Computed values

| Crystal | Symmetry | System | Functional | Remark | Result |
|---|---|---|---|---|---|
| single gas-phase pair of neutral S and Sb atoms | - | collision treated classically, repulsive wall only, lowest state found, as a function of relative translational energy | scalar-relativistic r2SCAN | not checked against measurements | σ_MT(E = 100 eV) 4.32 Å²; σ_MT(E = 300 eV) 2.56 Å²; σ_MT(E = 1000 eV) 1.33 Å²; σ_MT(E = 3000 eV) 0.638 Å² |
| cubic gold | Fm3̄m, cubic | exchange of a solute Ta atom with a neighboring Au vacancy, jump distance 2.92 Å, fractional displacement (0, 0.5, 0.5) | LAK + a wind-force scattering model | the same calculation in r2SCAN missed its lab check; may depend on the cell's size | wind effective charge–resistivity product K for current along the hop direction (negative if the atom is pushed with the electrons) -842 μΩ·cm |
| otherwise H-covered Si(110) | - | reaction SiH2Cl2(g) → SiH2Cl* + Cl* (dissociative adsorption; SiH2Cl goes to the Ge atom and Cl to the Si atom) at two bonded surface atoms (bare Si and bare Ge), 1.25 nm² cell | HSE06-D3(BJ)//r2SCAN+rVV10 | not checked against measurements | ΔE_ads before reaction (negative if bound) -0.51 eV; E(product) − E(separated reactants) -2.24 eV |
| CH₂OH on Al/Rh-terminated RhAl(110) | - | - | optB88-vdW//rev-vdW-DF2 | the same calculation in rev-vdW-DF2 missed its lab check | E_f [CH₄(g)/H₂O(g)/H₂(g) reference] 0.95 eV |
| gaseous CuI | - | name: copper monoiodide | ωB97M-V without VV10//ωB97X-D3(BJ) | not checked against measurements | average static electronic dipole polarizability 9.05 Å3 |
| tetragonal (P42/nmc) ZrO2 with Mg on 3.12% of the cation sites and compensating vacancies on 1.56% of the O sites | - | clamped to the polar phase's (111) plane at -1% biaxial strain, in its own lowest orientation, one quasi-random Zr31MgO63 cell | DFT (PBEsol) | the same calculation in r2SCAN+rVV10 missed its lab check | ⟨ε^S⟩, static relative permittivity 52.7; out-of-plane static permittivity at fixed strain, fourfold axis about 55° from the film normal 66.5; smallest principal component of the clamped static dielectric tensor 20.5; intermediate principal clamped static permittivity ε^S 49.7; largest eigenvalue of the static dielectric tensor at fixed strain 87.9 |
| H₂O/Mo(111) | - | - | detailed balance with unit sticking on optB88-vdW//rev-vdW-DF2 | the same calculation in rev-vdW-DF2 missed its lab check on binding energies | lg(k_des/s⁻¹) at T = 200 °C 7.4; lg(k_des/s⁻¹) at T = 300 °C 8.7; lg(k_des/s⁻¹) at T = 400 °C 9.5 |
| the gas-phase dissociative electron attachment e⁻ + CFBrI2 → CFI2 + Br⁻ | - | - | PBE0-D3(BJ)//ωB97X-D3(BJ) | not checked against measurements | thermodynamic energy threshold E_thr at 0 K -0.89 eV |